r²SCAN+rVV10 run on bare ruthenium(0001), reaction toluidine → C7H8N* + H* (by N-H scission; toluidine = p-toluidine), 1.01 nm² of surface per supercell finished: net Bader charge of the reacting Ru atom at the TS = 0.10 e, net Bader charge of the reacting N atom at the TS = -1.12 e, net Bader charge of the reacting H atom at the TS = 0.10 e